Simulation summary

HSE06-D3(BJ)//r²SCAN+rVV10 gives the reaction O-H* + Ru(tmm)(CO)3 → O-Ru(CO)3(tmm·H)* (Ru(tmm)(CO)3 = tricarbonyl(trimethylenemethane)ruthenium) at a full inhibitor layer of octylphosphonic acid (bound by OctPO3H2 + OH* → PC8H18O3* + H2O; 4.1 per nm²), less one molecule per cell, on OH-terminated amorphous SiO2 (4.1 OH nm⁻²) (cell footprint 1.45 nm²) (remark: not checked against measurements; one patch of a glass that a learned potential made; the reference layer relaxed to a lower form; the slab has a lower form) a ΔE, separated reactants → adsorbed products of 1.13 eV.

ωB97M-V//r²SCAN+rVV10 predicts that the reaction [C6H4N3]* + Hf(NMe2)4 → NMe2* + [C6H4N3]Hf(NMe2)3* (Hf(NMe2)4 = tetrakis(dimethylamido)hafnium) at a full inhibitor layer of benzotriazole (bound by benzotriazole + OH* → C6H4N3* + H2O; 4.2 per nm²), less one molecule per cell, on OH-terminated amorphous HfO2 (6.7 OH nm⁻²) (cell footprint 1.19 nm²) (remark: not checked against measurements; in the adsorbed product the ligand only bridges to the surface; one patch of a glass that a learned potential made) has a ΔE, separated reactants → adsorbed products of -1.34 eV.

r²SCAN+rVV10 gives the reaction Hf(NMe2)4 → Hf(NMe2)3* + NMe2* (Hf(NMe2)4 = tetrakis(dimethylamido)hafnium) at a full inhibitor layer of phenylphosphonic acid (bound by PhPO3H2 → PC6H6O3* + ½ H2; 2.0 per nm²) on clean (110) facet of W (cell footprint 1.48 nm²) (remark: not checked against measurements; other bonds change too) a ΔE, separated reactants → adsorbed products of -0.65 eV.

optB88-vdW//r²SCAN+rVV10 predicts that the reaction F* + HfCp(NMe2)3 → NMe2* + Hf(C5H5)F(NMe2)2 (HfCp(NMe2)3 = (cyclopentadienyl)tris(dimethylamido)hafnium) on TiN(111) with F adsorbed at full coverage in the would-be N positions of the next layer (cell footprint 0.93 nm²) (remark: not checked against measurements) has a ΔE, separated reactants → adsorbed products of -0.37 eV, an overall energy change of reaction from isolated reactants to isolated products of 0.53 eV and a ΔE_des (gaseous product) of 0.90 eV.

rev-vdW-DF2//r²SCAN+rVV10 gives the reaction [C7H5O2]* + MoO2Cl2 → Cl* + [C7H5O2]MoO2Cl at a full inhibitor layer of benzoic acid (bound by PhCOOH + NH2* → C7H5O2* + NH3; 4.3 per nm²), less one molecule per cell, on amorphous Si3N4 with 4.3 NH2 and 4.3 NH per nm² (1.16 nm² cell) (remark: not checked against measurements; its edge-sharing tetrahedra may be unusually reactive; one patch of a glass that a learned potential made; the slab has a lower form) a ΔE, separated reactants → adsorbed products of 0.19 eV.

rev-vdW-DF2//r²SCAN+rVV10 predicts that the reaction O-H* + Ru(dmbd)(CO)3 → O-Ru(CO)3(dmbd·H)* (Ru(dmbd)(CO)3 = tricarbonyl(2,3-dimethylbutadiene)ruthenium) on hydroxylated hexagonal La2O3(0001), with 10.0 OH per nm² (1.20 nm² cell) (remark: not checked against measurements; other bonds change too; the slab has a lower form; the surface has many forms, and lower ones may exist) has a ΔE, separated reactants → adsorbed products of 0.62 eV.

optB88-vdW//r²SCAN+rVV10 gives the reaction C2H3O2* → C2H3O* + O* at a full inhibitor layer of acetic acid (bound by AcOH → C2H3O2* + ½ H2; 5.2 per nm²) on clean c-TaN(100), distorted (cell footprint 1.54 nm²) (remark: r2SCAN+rVV10 missed its lab check on layers' densities and losses; the ideal slab's distortion is peculiar to this cell; the products may lie far above their lowest places) a reaction energy to the adsorbed products of 1.58 eV.

rev-vdW-DF2//r²SCAN+rVV10 predicts that the reaction TiBr4 → TiBr3* + Br* at a full inhibitor layer of butanethiol (bound by BuSH → C4H9S* + ½ H2; 6.1 per nm²) on bare Cu(111) (1.48 nm² cell) (remark: not checked against measurements; a product has no bond to the surface, and might desorb; includes a rearrangement of the surface; the inhibitors move aside, over an unknown barrier) has a ΔE, separated reactants → adsorbed products of -0.46 eV.

rev-vdW-DF2//r²SCAN+rVV10 predicts that the reaction Co(C5H5)* + H2 → CoH* + CpH on a-Al2O3 at 7.2 OH nm⁻² with surface-bound O-Co(C5H5)* from the CoCp2 + O-H* ligand-exchange step with cyclopentadiene elimination (cell footprint 1.11 nm²) (remark: not checked against measurements; its electronic state is in doubt; one patch of a glass that a learned potential made; the precursor's own reaction is doubtful; the reference surface isn't in its lowest form; the reference surface relaxed to a lower form; the slab has a lower form; the surface rearranged as it relaxed) has a ΔE, separated reactants → adsorbed products of 0.04 eV, an overall energy change of reaction from isolated reactants to isolated products of 1.12 eV and a ΔE_des (gaseous product) of 1.08 eV.

optB88-vdW//r²SCAN+rVV10 predicts that the reaction Ru(tmm)(CO)3 → Ru(tmm)(CO)2* + CO* (Ru(tmm)(CO)3 = tricarbonyl(trimethylenemethane)ruthenium) at a full inhibitor layer of FC6H4NH2 (bound by FC6H4NH2 → C6H5NF* + ½ H2; 2.5 per nm²) on bare Ru(0001) (1.57 nm² cell) (remark: not checked against measurements; the inhibitors move aside, over an unknown barrier) has a ΔE, separated reactants → adsorbed products of -1.10 eV.

optB88-vdW//r²SCAN+rVV10 gives the reaction [C6H5N]H* + CoCp(CO)2 → [C6H5N]Co(CO)2* + CpH (CoCp(CO)2 = dicarbonyl(cyclopentadienyl)cobalt) at a full inhibitor layer of aniline (bound by aniline → C6H6N* + ½ H2; 2.0 per nm²), less one molecule per cell, on bare Co(0001) (1.47 nm² cell) (remark: not checked against measurements; a structure isn't fully relaxed; other bonds change too) an overall energy change of reaction from isolated reactants to isolated products of -0.84 eV.

ωB97M-V//r²SCAN+rVV10 gives the reaction Ru(tmm)(CO)3 → Ru(tmm)(CO)2* + CO (Ru(tmm)(CO)3 = tricarbonyl(trimethylenemethane)ruthenium) on hydrogen-terminated 4H-SiC(0001) surface with one H bonded to each topmost Si (cell footprint 0.98 nm²) (remark: not checked against measurements; on the hexagonally stacked one of this polytype's two terraces) a ΔE, separated reactants → adsorbed products of 0.65 eV, an overall energy change of reaction from isolated reactants to isolated products of 0.81 eV and a ΔE_des (gaseous product) of 0.15 eV.

HSE06-D3(BJ)//r²SCAN+rVV10 predicts that the reaction Ru(EtCp)(dmpd) → RuC14H20* (in which its Ru-C bond parts; Ru(EtCp)(dmpd) = (2,4-dimethylpentadienyl)(ethylcyclopentadienyl)ruthenium) on amorphous MoO3 slab with a surface OH density of 4.1 per nm², modeling the native oxide on molybdenum (cell footprint 1.46 nm²) (remark: not checked against measurements; one patch of a glass that a learned potential made; the path was followed in a higher electronic state) has a ΔE, separated reactants → adsorbed products of -1.86 eV.

rev-vdW-DF2//r²SCAN+rVV10 predicts that the reaction Si-H* + Si3H8 → Si-SiH2(SiH3)* + SiH4 on H-passivated Si(110) with a single H bonded to every outermost Si atom (cell footprint 1.25 nm²) (remark: not checked against measurements) has a ΔE, separated reactants → adsorbed products of -0.46 eV, an overall energy change of reaction from isolated reactants to isolated products of -0.27 eV and a ΔE_des (gaseous product) of 0.19 eV.

optB88-vdW//r²SCAN+rVV10 gives the reaction O-H* + Hf(NO3)4 → O-Hf(NO3)3* + HNO3 on wurtzite CoO(0001) with 5.7 bridging OH per nm² (a model of cobalt's native oxide) (1.40 nm² cell) (remark: not checked against measurements; this method nearly closes the oxide's gap) a ΔE, separated reactants → adsorbed products of -1.61 eV, an overall energy change of reaction from isolated reactants to isolated products of -1.42 eV and a ΔE_des (gaseous product) of 0.20 eV.

rev-vdW-DF2//r²SCAN+rVV10 predicts that the reaction Ta(NtBu)(NMe2)3 → Ta(NtBu)(NMe2)2* + NMe2* (Ta(NtBu)(NMe2)3 = (tert-butylimido)tris(dimethylamido)tantalum) at a full inhibitor layer of aniline (bound by aniline → C6H6N* + ½ H2; 2.6 per nm²), less one molecule per cell, on clean (110) facet of Mo (cell footprint 1.54 nm²) (remark: not checked against measurements) has a ΔE, separated reactants → adsorbed products of -1.29 eV.

rev-vdW-DF2//r²SCAN+rVV10 predicts that the reaction Ru(EtCp)2 → Ru(EtCp)* + EtCp* (Ru(EtCp)2 = bis(ethylcyclopentadienyl)ruthenium) at a full inhibitor layer of aniline (bound by aniline → C6H6N* + ½ H2; 3.0 per nm²) on clean (111) facet of Rh (cell footprint 0.99 nm²) (remark: not checked against measurements; a product has no bond to the surface, and might desorb; its electronic state is in doubt; r2SCAN+rVV10's magnetism here may be an artefact; the inhibitors move aside, over an unknown barrier) has a ΔE, separated reactants → adsorbed products of 1.66 eV.